Simulation summary

We ran RPBE on rescaled r2SCAN geometries on a free-standing 0.65 nm diameter [10-10] nanowire of WC (space group P-6m2) (16 atoms per repeat, as W8C8) (remark: functionals differ widely on its moments) and found that its density of states at the Fermi level (broadened, with the Fermi level inside its gap) is 0.0094 states/(eV atom).
We ran RPBE + transition-state theory with a kT/h prefactor on regular Ga-O bonding site near the all-amorphous interface of Al2O3 on InGaZnO4 (1.1 Å into the amorphous InGaZnO4 from interface 2, total charge 0, reaction: Ga-O + H2 → Ga-H + H-O) (remark: one path at one site in one model; may include a change elsewhere in the stack; the bonds that change differ from those named; not checked against measurements) and found that its log10 of the zero-point-corrected forward rate per second (at 125 °C) is 5.0 and its log10 of the zero-point-corrected forward rate per second (at 400 °C) is 8.5.
We ran optB86b-vdW on a 3-layer-thick H-MoTe2 film stacked AbA-BaB-AbA (stacking written from the bottom layer up, anion sites capitalized) (remark: not checked against measurements) and found that its lattice constant (fixed at the lone layer's) is 3.518 Å, its interlayer binding energy (per interface) is 26.09 meV/Å², its electrostatic potential step (vacuum above minus below) is 0.0 mV and its out-of-plane 2D polarization (positive upward) is 0.000 pC/m.
We ran ωB97X-D3(BJ) on gaseous YCl3(AsH3) (name: (arsine)trichloroyttrium) and found that its Hirshfeld charge on the Y atom is 0.63 e, its Hirshfeld charge on each Cl atom is -0.31 e and its Hirshfeld charge on the arsine ligand is 0.30 e.
When gaseous TiO (name: titanium monoxide) is calculated with ωB97M-V without VV10//ωB97X-D3(BJ), the dipole moment is 3.54 D.
We ran DD-PBE0 on HSE06 geometries on Cu_i in α-quartz SiO2 (charge +2, spin 1/2, about C1 symmetry, nucleus: Cu with 4 O at 1.89 to 2.26 Å, part of the defect and with the most spin) (remark: not checked against measurements) and found that its quadrupole coupling eQVzz/h of ⁶³Cu is -93.3 MHz.
When Va_Co (q = 0) in CoSi2 (space group Fm-3m) is calculated with PBEsol on r2SCAN geometries (remark: not checked against measurements), the formation energy (against bulk Co) is 2.29 eV.
We ran r2SCAN+rVV10//rev-vdW-DF2 on Ir(cyclo[C(CH2)CHCHCHCH])(chd)* dissociation on Ir(111) (forming Ir(chd)* + cyclo[C(CH2)CHCHCHCH]*) (chd: 1,3-cyclohexadiene) (remark: this method puts whole depositions too far uphill) and found that its reaction energy (each species adsorbed separately) is -0.70 eV.
When gaseous MoCp2(OH)2 (name: bis(cyclopentadienyl)dihydroxomolybdenum) is calculated with ωB97M-V without VV10//ωB97X-D3(BJ) (remark: not checked against measurements), the mean static electronic polarizability is 22.1 Å³.
When InP (space group F-43m) doped with 7.3×10²⁰ cm⁻³ Si occupying 3.7% of the P sublattice (periodically repeated neutral impurity, at the pure host's r2SCAN+rVV10 lattice constants, SOC not included) is calculated with LAK on r2SCAN geometries (remark: the same calculation in HSE06 missed its lab check), the rise of the absorption edge is 0.210 eV, the optical effective mass of the holes is 0.570 m_e and the unscreened plasma energy is 1.33 eV.
When a Ga atom (bonded to 4 O; 3.13 Å from the defect) at an O vacancy holding one H (charge +1; as H on metal; the missing O was bonded to 2 In and 2 Zn; nearest metals Zn at 1.7 Å, In at 2.5 Å, In at 2.7 Å, Zn at 2.8 Å and Ga at 3.1 Å) in amorphous In-Ga-Zn oxide (In:Ga:Zn = 5:1:3) is calculated with r²SCAN (remark: not checked against measurements; a learned potential made the glass; includes a lasting rearrangement of the glass; without the cell's charged background, about 0.2 eV higher per unit of positive charge; with the core hole its sign may differ), the initial-state Ga 1s binding-energy shift (relative to its element's mean in the defect-free film) is -0.38 eV and the initial-state Ga 1s binding-energy shift (relative to the same atom without the defect) is -0.23 eV.
We ran r²SCAN on an In atom (bonded to 6 O; 2.59 Å from the defect) at an O vacancy holding one H (charge +1; as H on metal; the missing O was bonded to 4 In; nearest metals In at 2.1 Å, In at 2.2 Å, In at 2.3 Å, In at 2.6 Å and In at 3.5 Å) in amorphous phase of In-Ga-Zn-O with 10:1:1 cation stoichiometry (remark: not checked against measurements; a learned potential made the glass; without the cell's charged background, about 0.2 eV higher per unit of positive charge; with the core hole its sign may differ) and found that its initial-state In 1s binding-energy shift (relative to its element's mean in the defect-free film) is -0.18 eV and its initial-state In 1s binding-energy shift (relative to the same atom without the defect) is -0.17 eV.